First-principles data

At the r²SCAN level, a Ga atom (bonded to 4 O at 1.83 to 1.95 Å) in amorphous indium-gallium oxide (1:5 In:Ga) (melt-quench model no. 3, without defects) (remark: such values missed their lab check; a learned potential made the glass; the sign means little, as η is near 1) shows a quadrupole coupling C_Q of ⁷¹Ga of 25.8 MHz and a field-gradient asymmetry η of 0.92.

According to LAK on r2SCAN geometries, a Ga atom (neighbours O at 1.82, 1.84 and 1.86 Å; H at 1.68 Å; nearest metal Zn at 2.77 Å; 1.68 Å from the defect) at an O vacancy with one H 4.0 Å away (charge -1; as H on metal; the missing O was bonded to 1 Ga and 2 Zn; the metals nearest to the vacant site are Zn at 1.4 Å, Zn at 1.7 Å, Ga at 2.1 Å, Ga at 3.1 Å and Zn at 3.2 Å) in amorphous gallium-zinc oxide (1:2 Ga:Zn) (remark: such values missed their lab check; a learned potential made the glass; metals trap two of the electrons, and in HSE06 such forms are almost never as stable as charge +1) has a quadrupole coupling C_Q of ⁷¹Ga of -11.6 MHz and a field-gradient asymmetry η of 0.70.

At the LAK on r2SCAN geometries level, a Ga atom (bonded to 4 O; 3.38 Å from the defect) at an O vacancy holding one H (charge +1; as H on metal; the missing O was bonded to 1 In and 2 Ga; nearest metals Ga at 2.1 Å, In at 2.5 Å, Ga at 2.6 Å, Ga at 3.2 Å and Ga at 3.4 Å) in a-InGaZnO (In:Ga:Zn = 1:4:1) (remark: such values missed their lab check; a learned potential made the glass) shows a quadrupole coupling C_Q of ⁷¹Ga of 13.8 MHz.

At the HSE06 on r2SCAN geometries level, a Ga atom (bonded to 4 O at 1.83 to 1.90 Å) (the 3rd highest in coupling of 3 such) in amorphous gallium-zinc oxide (5:1 Ga:Zn) (melt-quench model no. 7, without defects) (remark: such values missed their lab check; a learned potential made the glass) shows a quadrupole coupling C_Q of ⁷¹Ga of -18.4 MHz.

According to HSE06 on r2SCAN geometries, a Ga atom (bonded to 4 O; 3.87 Å from the defect) at an O vacancy holding one H (charge +1; as H on metal; the missing O was bonded to 2 In and 2 Ga; nearest metals Ga at 2.1 Å, In at 2.2 Å, Ga at 2.4 Å, In at 2.9 Å and In at 3.4 Å) in amorphous indium-gallium oxide (1:1 In:Ga) (remark: such values missed their lab check; a learned potential made the glass; the structure isn't a minimum in HSE06; the sign means little, as η is near 1) has a quadrupole coupling C_Q of ⁷¹Ga of -20.7 MHz.

According to LAK on r2SCAN geometries, a Ga atom (bonded to 4 O; 3.07 Å from the defect) at interstitial H (charge -1; as a hydroxyl; nearest metals Ga at 2.5 Å, Ga at 2.7 Å, Ga at 3.1 Å, Ga at 3.3 Å and Ga at 3.3 Å) in amorphous gallium-zinc oxide (2:1 Ga:Zn) (remark: such values missed their lab check; a learned potential made the glass; metals trap two of the electrons; includes a lasting rearrangement of the glass) has a quadrupole coupling C_Q of ⁷¹Ga of 15.4 MHz.

At the r²SCAN level, a Ga atom (bonded to 4 O at 1.83 to 1.96 Å) in amorphous gallium-zinc oxide (1:1 Ga:Zn) (melt-quench model no. 5, without defects) (remark: such values missed their lab check; a learned potential made the glass) shows a quadrupole coupling C_Q of ⁷¹Ga of -21.3 MHz and a field-gradient asymmetry η of 0.88.

At the HSE06 on r2SCAN geometries level, a Ga atom (bonded to 4 O; 3.95 Å from the defect) at interstitial H (charge -1; as H on metal; nearest metals Zn at 1.6 Å, Ga at 1.7 Å, Ga at 3.2 Å, Ga at 3.5 Å and Zn at 3.6 Å) in a-InGaZnO (In:Ga:Zn = 2:3:1) (remark: such values missed their lab check; a learned potential made the glass; usually not the lowest form at this charge) shows a quadrupole coupling C_Q of ⁷¹Ga of 18.2 MHz.

At the r²SCAN level, a Ga atom (bonded to 4 O; 3.52 Å from the defect) at an O vacancy holding two H (charge 0; as two H on metals; the missing O was bonded to 2 In and 1 Ga; nearest metals Ga at 1.9 Å, Ga at 2.7 Å, In at 2.9 Å, Ga at 3.2 Å and In at 3.3 Å) in amorphous In-Ga oxide (In:Ga = 1:2) (remark: such values missed their lab check; a learned potential made the glass) shows a quadrupole coupling C_Q of ⁷¹Ga of 15.4 MHz and a field-gradient asymmetry η of 0.38.

At the HSE06 on r2SCAN geometries level, a Ga atom (bonded to 5 O; 3.33 Å from the defect) at an O vacancy holding one H (charge +1; as H on metal; the missing O was bonded to 1 In and 2 Ga; nearest metals In at 1.6 Å, Ga at 1.9 Å, Ga at 3.2 Å, In at 3.2 Å and Ga at 3.3 Å) in amorphous indium-gallium oxide (2:1 In:Ga) (remark: such values missed their lab check; a learned potential made the glass; includes a lasting rearrangement of the glass) shows a quadrupole coupling C_Q of ⁷¹Ga of -18.2 MHz.

According to HSE06 on r2SCAN geometries, a Ga atom (bonded to 5 O; 3.36 Å from the defect) at interstitial H (charge -1; as H on metal; nearest metals In at 1.8 Å, In at 1.9 Å, Ga at 2.9 Å, Ga at 3.0 Å and Ga at 3.1 Å) in a-InGaZnO (In:Ga:Zn = 3:2:1) (remark: such values missed their lab check; a learned potential made the glass; usually not the lowest form at this charge; includes a lasting rearrangement of the glass) has a quadrupole coupling C_Q of ⁷¹Ga of 5.1 MHz.

According to HSE06 on r2SCAN geometries, a Ga atom (bonded to 4 O at 1.80 to 1.86 Å) in non-crystalline Ga2O3 (melt-quench model no. 5, without defects) (remark: such values missed their lab check; a learned potential made the glass) has a quadrupole coupling C_Q of ⁷¹Ga of 13.4 MHz.